Computed values

Compound; Symmetry; Case; Theory; Remark; Result
In4P3Bi; I-42m; -; PET-OMAD-S (machine-learned potential); -; bulk modulus 53 GPa
GaPt6Ta; P4/mmm; -; HSE03; -; density of states within about 0.2 eV of the Fermi level 0.132 states/eV per atom
ordered Mg0.25Cd0.75S0.875Se0.125; P3m1; -; r2SCAN; -; volume 25 Å³/atom
Ag2Ba2HfSSe4; Cm; -; TASK; -; hole mass (harmonic mean over directions) 0.450 m_e
Cl6NaSbSr; P312; -; r2SCAN; -; formation energy -1.8 eV/atom
2H-NbS2; P63/mmc; +0.75% uniaxial strain along [1-100]; r²SCAN+D3(BJ); -; "density of states within about 0.2 eV of the Fermi level 0.892 states/eV per atom; energy relative to the unstrained cell 0.499 meV/atom; uniaxial stress, positive in tension 1.209 GPa"
YNi4SnAl2; R-3m; -; HSE06; -; density of states within about 0.2 eV of the Fermi level 0.471 states/eV per atom
O8SbSiSrV; P3; -; r2SCAN; -; volume 13 Å³/atom
SrSnHf2O6; R3; -; v2-sregTM; -; hole mass (harmonic mean over directions) 1.166 m_e
Zr2TiVS8; P-3m1; at 2 GPa; LDA (VWN)+U; -; largest spin moment on one atom 1.198 μB
Ga2O2ScY5; Amm2; -; r2SCAN; doubtful: it includes the strain energy of another functional's geometry; formation energy -1.6 eV/atom
TiAuAl; P63/mmc; +1.5% biaxial strain in the (10-10) plane, other dimensions held; LDA; -; density of states within about 0.2 eV of the Fermi level 0.987 states/eV per atom
Ag2Al8Ni2RuW3; Fmmm; -; PBEsol; without LO-TO splitting; highest zone-center phonon 378 cm-1
As4B3Ga3P2; P3m1; -; PET-MAD-S 1.6 (machine-learned potential); -; lowest optical phonon at the zone centre (negative if imaginary) 52.75 cm⁻¹
GeSe3Tl2; P-1; +1.5% biaxial strain in the (001) plane; r2SCAN; -; "longest distance from Ge to its first shell of neighbours 2.419 Å; strain normal to the (001) plane -0.994 %"
AlO6ScZn3; R3m; -2.25% biaxial strain in the (11-20) plane, other dimensions held; rigid-ion Morse (force field); -; "energy relative to the unstrained cell 14.81 meV/atom; mean in-plane stress, positive in tension -10.10 GPa"
Pt3S4Se6V2; P3m1; -0.75% biaxial strain in the (0001) plane; HSE06+D3(BJ); -; largest spin moment on one atom 1.354 μB
Ho2CN2O2; P-3m1; at 10 GPa; PBEsol; -; largest spin moment on one atom 3.837 μB
ordered W0.5Mo0.5IrCo2; Amm2; -; r2SCAN; -; formation energy -0.1 eV/atom
AgFeNi3; Cmcm; -; PBEsol; -; volume 12 Å³/atom
IPbSbSe2; C2/m; at 4.5 GPa; PET-MAD-S 1.6+D3(BJ) (machine-learned potential); -; volume 29 Å³/atom
AlB2N3; Cm; at 4.5 GPa; r²SCAN+rVV10; -; "lattice constant a 12.31 Å; lattice constant b 2.617 Å; lattice constant c 7.296 Å; density 2.897 g/cm³; mean distance to the nearest neighbour 1.499 Å; shortest distance from Al to its first shell of neighbours 1.750 Å"
C8H8BrNO2; P21; +4.5% shear strain between [100] and [010]; rVV10; doubtful: the cell isn't fully relaxed; "hole mass (harmonic mean over directions) 8.413 m_e; energy relative to the unstrained cell 0.422 meV/atom; shear stress 0.288 GPa"
ordered SnZn0.5Cd0.5Te2; P3m1; +2% biaxial strain in the (0001) plane; vdW-DF; -; calculated band gap 0.4 eV
NaLu2NbO6; P21/c; -; MACE-MPA-0 (machine-learned potential); doubtful: the cell is unstable against strain in DFT; "shear modulus (Hill average) 52.26 GPa; Young's modulus (Hill average) 133.5 GPa; Poisson's ratio (Hill average) 0.277; longitudinal speed of sound in a polycrystal 4.869 km/s; transverse speed of sound in a polycrystal 2.703 km/s; elastic Debye temperature 380.8 K"
HgMoO4; P2/c; -; r2SCAN; -; "hole mass (harmonic mean over directions) 1.074 m_e; median energy of the optical transitions 5.160 eV"
LaGa6Al; P4/mmm; +2% uniaxial strain along [110]; PBEsol; -; calculated band gap 0.0 eV
InTeTl; C2/m; -; OFR2; -; density of states within about 0.2 eV of the Fermi level 0.116 states/eV per atom
CMoSiTi; R3m; at 3 GPa; BLYP; -; "density of states within about 0.2 eV of the Fermi level 0.792 states/eV per atom; mean Fermi velocity 3.318 10⁵ m/s"
AgNiPt2Si4; Pm; +3% biaxial strain in the (001) plane, other dimensions held; r2SCAN; -; "density of states within about 0.2 eV of the Fermi level 0.321 states/eV per atom; energy relative to the unstrained cell 23.99 meV/atom; mean in-plane stress, positive in tension 7.901 GPa"
AuMgY2; Fm-3m; -; HSE06; -; "density of states within about 0.2 eV of the Fermi level 0.561 states/eV per atom; mean Fermi velocity 5.476 10⁵ m/s"
HfPtS6Zr; P3m1; -; HSE06+D3(BJ); -; calculated band gap 1.3 eV